Simulation summary

| compound | symmetry | system | functional | result |
|---|---|---|---|---|
| hexagonal scandium indium gallium oxide (ScIn2GaO6) | P-6m2 | at p = 8 GPa | HSEsol | theoretical smallest valence-to-conduction band gap at the same k-point 3.616 eV |
| rhombohedral AlNi2O6Sb | R3 | - | PET-OMat-S (machine-learned potential) | single-crystal elastic constant C44 104.9 GPa; ν_VRH 0.263; vL (polycrystal) 7.466 km/s; shear sound speed (polycrystalline) 4.232 km/s; Debye temperature derived from elastic moduli 644.6 K |
| hexagonal indium gallium aluminum sulfide (In2GaAlS6) | P-6m2 | at p = 1 GPa | PBE | unit-cell edge length a 3.979 Å; unit cell dimension c 15.43 Å; ρ 4.069 g cm⁻³; ⟨dNN⟩ 2.449 Å; distance from gallium to the closest atom in its first coordination shell 2.298 Å; first-shell Ga bond distance (max.) 2.529 Å |
| orthorhombic CoPdPbBi intermetallic | Amm2 | - | PBE | net magnetic moment μ 0.00 Bohr magnetons per atom |